Computed values

SiH adsorbed on Rh(100), periodic surface cell of 1.16 square nanometres | optB88-vdW//rev-vdW-DF2 (remark: lies above a mixture of thinner and denser layers in rev-vdW-DF2) | mean reaction energy per adsorbate for forming the adlayer from SiH$_{4}$(g) and H$_{2}$(g), at 2.6 nm⁻²: -2.45 eV